DFT results

compound  symmetry  case  functional  remark  result
Ta3Nb8  No. 12  neutral point defect Vac_Nb (next to 7 Nb and 1 Ta), 33-atom supercell  rev-vdW-DF2  -  electronic density of states near the Fermi level (within about 0.4 eV) 1.342 states/eV per atom
Zn7S4Te3  No. 160  point defect In_Zn (site 7 of 7), sublattice concentration 1/21  DFT-r2SCAN  -  computed widest gap in the density of states around E_F 0.560 eV; computed occupied-unoccupied gap 0.000 eV
IrRhNi2  No. 119  point defect Pt_Ir, sublattice concentration 1/9  DFT-PBEsol  -  electronic density of states near the Fermi level (within about 0.4 eV) 1.376 states/eV per atom
BaMg2AgSi  No. 107  neutral point defect Vac_Ag, 25-atom supercell, elemental reference states  r2SCAN+SOC  doubtful: it includes the strain energy of another functional's geometry  energy of formation 0.96 eV
Au3Ag2In2(001) surface  No. 12  film 13.2 angstroms in thickness  DFT-r2SCAN  -  electronic density of states near the Fermi level (within about 0.2 eV) 0.291 states/eV per atom
SiSn(001) surface  No. 69  H-terminated 21.9 Å slab  rev-vdW-DF2  doubtful: it includes the strain energy of another functional's geometry  surface formation energy with respect to the bulk and H2 molecules 0.883 J m⁻²
Zr3RuAl3Ge2  No. 157  point defect Ga_Ge, sublattice concentration 1/6  PBEsol+DMFT  -  largest persistent d-electron local moment in the paramagnet 0.040 μ_B; largest instantaneous d-shell magnetic moment 1.424 μ_B
ZnAl2SeTe3  No. 1  -  r2SCAN+D4  -  computed widest gap in the density of states around E_F 2.083 eV; computed occupied-unoccupied gap 2.083 eV
Ge2Si10H3  -  two-dimensional crystal, fluorine replacing the outermost hydrogen  DFT-r2SCAN  -  CBM depth below vacuum 6.14 eV
BeInAlSe4  No. 82  neutral point defect Vac_Be, 56-atom supercell, elemental reference states  TM  doubtful: it includes the strain energy of another functional's geometry  energy of formation 2.93 eV
Zr3TaSe7Te  No. 8  two-dimensional crystal, 2-layer  rVV10  -  WF 5.11 eV
TaW3S7Te  No. 1  point defect Cl_S (site 3 of 7), sublattice concentration 1/14  rVV10  -  electronic density of states near the Fermi level (within about 0.4 eV) 0.238 states/eV per atom
NbW8(100) surface  No. 139  film 9.5 angstroms in thickness  PET-OMat-S (machine-learned potential)  -  surface energy σ 3.93 J m⁻²
MgZnSiGeO6  Cm  -  vdW-DF2  -  enthalpy of formation -2.11 eV/atom
TiSnPt2Se8  -  vanadium-on-Pt substitution (site 1 of 2) in a sheet, sublattice concentration 1/6  mBEEF  -  total spin magnetic moment of the cell 1 μ_B; highest spin moment of any atom 1.476 μ_B
CoPt2Pd2  I4/mmm  (110) surface, 3.8 Å film  DFT-r2SCAN  -  average distance from each atom to its closest neighbor 2.594 Å; z_max − z_min of the slab's atomic positions 1.885 Å; closest atom–atom distance 2.529 Å